Simulation summary

When La$_3$Ge$_2$Cl [#71] is calculated with r²SCAN, the net spin moment is 0.0 μB per atom.
We ran DD-r2SCANH on Si3P2 [P3m1] and found that its theoretical E$_g$ is 1.2 eV.